compound  space group  case  method  remark  result
oxygen-vacancy–chlorine complex near the interface of an amorphous Al₂O₃ film on amorphous InGaZnO₄  -  distance from interface 1 into the amorphous Al₂O₃: 0.6 Å  DFT (r2SCAN)  one site in one model; shallow levels aren't counted  stable charge across the gap of amorphous InGaZnO4 1 e
KIn₄  #139  crystal structure from r2SCAN  hybrid DFT (HSE06)  -  mean Fermi velocity 11.2 ×10⁵ m/s
InGaZnO4  P2/m  F on O's site next to interstitial F, Ga and Zn ordered in rows, charge +1, spin 1/2, on the O site with 2 Ga and 2 Zn at a mean 1.99 Å, about C1 symmetry, nucleus: Zn with 5 O at 1.96 to 2.13 Å, 2.13 Å from the atom with the most spin  DD-PBE0 on HSE06 geometries  -  quadrupole coupling eQVzz/h of ⁶⁷Zn -12.3 MHz; net spin on the atom (in its Voronoi cell) -0.002 electrons
gas-phase reaction SnF → Sn + F  -  -  ωB97M(2)//PBE0-D3(BJ)  spin-orbit coupling is treated only roughly  bond dissociation enthalpy at 298 K 464.6 kJ/mol
isolated neutral Br–Xe atom pair  -  lowest electronic state found, head-on collision, vs. center-of-mass energy  scalar-relativistic ωB97M-V  not checked against measurements  distance of closest approach (at 1000 eV) 0.689 Å; distance of closest approach (at 3000 eV) 0.4828 Å
bare α-Al2O3(0001)  -  surface O atom (bonded to 5 Al; 2.2 Å below the adsorbate-free surface's top heavy atom) beside reacted ZnMe2 (split into CH3Zn (on O) and CH3 (on Al)), coverage 0.73 per nm²  PBEsol ΔSCF on r²SCAN+rVV10 geometries  its lab check passed, but had no case like this; other products may be lower  core-level O 1s binding energy (from the vacuum level of the adsorbate-free surface, calibrated to one measured line) 535.78 eV; core-level O 1s binding-energy shift (relative to the substrate's own line) 0.32 eV
otherwise H-passivated (110) surface of Si  -  band of the Ge-H stretch of GeH bonded to Si (one mode per cell) at the reacting site after the step GeH3* → GeH* + H2(g) (at two bonded surface atoms (Si-GeH3 and Si-H)), 1.3 nm² supercell  DFT-PBEsol  the product may have lower forms  harmonic wavenumber 1864 cm-1
monoclinic (P21/c) ZrO₂ with Sc on 3.12% of cation sites and Cl on 1.56% of anion sites  -  cell and ions relaxed to zero stress, single Zr₃₁ScO₆₃Cl SQS cell  r²SCAN+rVV10  -  mean Bader charge of Sc 2.08 e; mean Bader charge of Zr 2.68 e; mean Bader charge of O -1.34 e; mean Bader charge of Cl -0.70 e
bare Ru(0001)  -  HfCl4 adsorbed on a full inhibitor layer of benzotriazole (bound by benzotriazole → C6H5N3*; 1.9 per nm²), 1.57 nm² cell  r²SCAN+rVV10  not checked against measurements  molecular adsorption energy (negative if bound) -2.61 eV
P2 on Al/Ni-terminated NiAl(110)  -  -  rev-vdW-DF2  this method missed its lab check; some starts fell apart, so it may be short-lived  formation energy (against PH3(g) and H2(g)) -1.58 eV
gaseous W(CO)3(PH3)  -  name: tricarbonyl(phosphine)tungsten  binary-encounter-Bethe (BEB) theory on Hartree-Fock orbitals with an ωB97M-V threshold  not checked against measurements; Hartree-Fock's electronic state may differ from DFT's  peak total electron-impact ionization cross section 18.6 Å²; electron energy at the peak of the ionization cross section 76 eV
intermediate in the aqueous oxidation of the Ge-Ge bond of Ge(GeH3)F2-GeH3 (a cluster model of germanium) by peracetic acid  -  3 further explicit waters, etchant at 1 mol/L, multistep oxidation; at this point: adduct  B3LYP-D4/C-PCM  -  Ge-Ge distance (bond to the leaving group) 2.450 Å; Ge-O distance (new bond) 2.141 Å; angle between the new bond and the bond to the leaving group 86 degrees
one Sc atom on free-standing pristine monolayer 1H-MoSe2  -  at the transition state for passing through  r²SCAN+rVV10  -  deformation energy of the sheet 6.03 eV
amorphous MoO₃, OH coverage 4.1 nm⁻² (native MoOx model)  -  reaction O-[C6H11]* + HfCl4 → O-HfCl3* + [C6H11]Cl at a full inhibitor layer of 3-hexyne (bound by hexyne + H* → C6H11*; 2.7 per nm²), 1.46 nm² surface unit cell, gas-phase pressure of 10 Pa  transition-state theory on rev-vdW-DF2//r²SCAN+rVV10  not checked against measurements; from a constrained structure, not a true saddle; its electronic state is in doubt; one patch of a glass that a learned potential made; other bonds change too; with estimated vibrations  log10 of the net rate per site in s⁻¹, ignoring competing reactions (150 °C) -0.8; log10 of the net rate per site in s⁻¹, ignoring competing reactions (250 °C) -0.7; log10 of the net rate per site in s⁻¹, ignoring competing reactions (350 °C) -0.7
amorphous gallium zinc oxide with an atomic Ga:Zn ratio of 2:1  -  O atom (bonded to 1 Ga and 3 Zn at 1.91 to 2.10 Å), quenched, defect-free, sample ID 1  DFT (r2SCAN)  such values missed their lab check; a learned potential made the glass; the sign means little, as η is near 1  quadrupole coupling C_Q of ¹⁷O -1.26 MHz; field-gradient asymmetry η 0.95
Dy₂O₃  #206  Ca_Dy center, at the 8a Wyckoff position with 6 O nearest neighbours, average distance 2.28 Å  hybrid DFT (HSE06)  a lower state may be missing; a charge may not be stable; not checked against measurements  zero phonon line (electron capture at charge 0) 4.90 eV; relaxation energy (electron capture at charge 0) 1.13 eV; mean phonon energy (electron capture at charge 0) 46 meV; lower bound on the Huang Rhys factor (electron capture at charge 0) 24.7; classical barrier to nonradiative capture (electron capture at charge 0) 3.17 eV; emission peak if radiative (electron capture at charge 0) 3.78 eV
an intermediate of the gas-phase addition RuOF4 + BH3 → RuH(BH2O)F4  -  singlet, with both the old and the new bonds  PW6B95-D3(BJ)//ωB97X-D3(BJ)  not checked against measurements; spin-contaminated  enthalpy at 298 K relative to the separated reactants -42.1 kJ/mol
NiSi  #62  Fᵢ migration, on the way F takes a site of Si and pushes that atom out, at the highest saddle for diffusion along [010], F next to 2 Si and 2 Ni  DFT (r2SCAN)  -  Bader charge of F -1.01 e; Bader volume of F 8.7 Å³
borophosphosilicate glass with three B and two P to 14 Si (modelled as Si28B6P4O75)  -  one Xe atom, at one cell's lowest site, centred 2.95 Å from the nearest atom of the undisturbed glass, closest contact Xe to O 3.18 Å  r²SCAN on r²SCAN+rVV10 geometries  not checked against measurements; the glass is a bond-switching model  solution energy (from the free gas, negative if bound) 0.19 eV
reaction in which peracetic acid oxidizes the Ge–Si bond of the SiGe model cluster GeH(GeH₃)₂–SiH₃ in water  -  extra explicit H2O: 3, etchant: 1 mol/L, mechanism: one-step oxidation  ωB97M-V/C-PCM//B3LYP-D4  this method missed its lab check  Gibbs energy of the reactant complex relative to the separated reactants (25 °C) 37.5 kJ/mol; Gibbs energy of the transition state relative to the separated reactants (Ge-O forms, Si-O forms, Ge-Si breaks, O-O breaks and 4 H transfers, 25 °C) 122.5 kJ/mol; Gibbs energy of the product complex relative to the separated reactants (25 °C) -385.3 kJ/mol
N₂O on clean Ti(0001)  -  molecularly adsorbed at 0.84 per nm²  r²SCAN+rVV10  this method missed its lab check; the slab's magnetism is unchecked; the slab's magnetism is probably much exaggerated; at best metastable, as a reacted form is lower in r2SCAN+rVV10  adsorption energy (negative if bound) -4.78 eV
gaseous ScBr3⁺  -  doublet, cation of: scandium tribromide  ωB97X-D3(BJ)  -  shortest Sc-Br distance (center to ligand) 2.333 Å; longest Sc-Br distance (center to ligand) 2.472 Å; smallest Br-Sc-Br angle 72 degrees; largest Br-Sc-Br angle 120 degrees
α-quartz SiO2(0001) with 9.7 geminal silanols per nm²  -  ordered monolayer of the silanetriol C4H12O3Si (O-H* + R-Si(OH)3 → O-Si(OH)2R* + H2O, R = butyl), 4.87 molecules per nm², 1 per cell  rev-vdW-DF2  the silanes aren't cross-linked; includes a rearrangement of the surface  number of gauche bonds in the tails 0 per cell; mean number of bonds to the surface 1 per molecule; bond length from the molecule's Si to the surface's O 1.64 Å
clean m-ZrO₂(-111)  -  C atom (bonded to 3 H and N; one of 4 alike) of intact adsorbed SiMe2(NMe2)2, at a coverage of 0.75/nm²  r²SCAN ΔSCF on r²SCAN+rVV10 geometries  not checked against measurements  core-level C 1s binding-energy shift (relative to C bonded to 3 H and N in gaseous SiMe2(NMe2)2) -0.08 eV; initial-state part of the C 1s shift (relative to C bonded to 3 H and N in gaseous SiMe2(NMe2)2) 1.08 eV; final-state (screening) part of the C 1s shift (relative to C bonded to 3 H and N in gaseous SiMe2(NMe2)2) -1.16 eV
amorphous indium gallium oxide with an atomic In:Ga ratio of 1:1  -  O atom (bonded to 1 In and 2 Ga; 3.46 Å from the defect) at interstitial H (charge -1; as H on metal; nearest metals Ga at 1.7 Å, Ga at 2.2 Å, In at 2.3 Å, In at 2.9 Å and Ga at 3.1 Å)  HSE06 on r²SCAN geometries  such values missed their lab check; a learned potential made the glass; usually not the lowest form at this charge; includes a lasting rearrangement of the glass  quadrupole coupling C_Q of ¹⁷O 3.26 MHz
attack by H₃PO₄(aq) on the SiON model cluster Si(NH₂)(OH)₂-OSiH₃ with rupture of the Si–O bond  -  with 3 extra explicit water molecules and 1 M etchant, via an associative route  ωB97M-V/C-PCM//B3LYP-D4  this method missed its lab check; probably overstates the barrier, as another protonated group would leave first  Gibbs energy barrier at 25 °C (largest rise from the reactants or any minimum reached first) 70.5 kJ/mol; log10 of the Eyring rate per bond in s⁻¹ (25 °C, 1 mol/L of etchant) 0.4
Ir(211) bearing a layer of Ir adatoms  -  1.09 nm² surface supercell  r²SCAN+rVV10//rev-vdW-DF2  not checked against measurements  mean formation energy per adsorbate (0.9 per nm², against Ir(s)) 0.51 eV; mean formation energy per adsorbate (5.5 per nm², against Ir(s)) 0.03 eV; mean formation energy per adsorbate (11.0 per nm², against Ir(s)) 0.04 eV; mean formation energy per adsorbate (16.4 per nm², against Ir(s)) 0.03 eV; mean formation energy per adsorbate (18.3 per nm², against Ir(s)) 0.27 eV
a-Si₃N₄ with 4.3 NH₂/nm² and 4.3 NH/nm²  -  reaction [C6H5S]* + Mo(CO)6 → [C6H5S]Mo(CO)5* + CO at a full inhibitor layer of benzenethiol (bound by PhSH + NH2* → C6H5S* + NH3; 3.4 per nm²), 1.16 nm² surface unit cell  r²SCAN+rVV10  an unconfirmed saddle; one patch of a glass that a learned potential made; the slab has a lower form  Bader charge of the reacting S atom at the transition state -0.72 e; Bader charge of the reacting Mo atom at the transition state 1.40 e; Bader charge of the reacting C atom at the transition state 1.12 e
cleavage of SiF₃N(CH₃)₂* into N(CH₃)₂* and SiF₃* on MnP-type RhSi(011) terminated by Si (axis convention b < a < c)  -  -  optB88-vdW//rev-vdW-DF2  not checked against measurements  reaction energy (each species adsorbed separately) -0.55 eV
GeH₂(OH) → GeH(OH) + H (gas phase)  -  -  ωB97M-V//ωB97X-D3(BJ)  not checked against measurements  bond dissociation energy at 0 K 1.73 eV
gaseous cyclohexene  -  -  ωB97X-D3(BJ)  -  shortest C-C bond length 1.337 Å; longest C-C bond length 1.532 Å; shortest C-H bond length 1.097 Å; longest C-H bond length 1.107 Å
wurtzite GaN doped with 8.33% Y on the cation sites  -  (0001) layer under equibiaxial strain of +3%, one Ga₄₄Y₄N₄₈ special quasi-random cell, domain-wall-free polarity inversion through the h-BN-like layered structure  DFT (r2SCAN)  -  spontaneous polarization (half the charge switched along c) 115.0 μC/cm²